Calculated properties

* HfCp2(NH)Cl2 adsorbed on Hf/N-terminated HfN(100): rev-vdW-DF2 longest Hf-Cl bond length in the adsorbate 2.63 angstrom, Hf–N bond length in the adsorbate 1.96 angstrom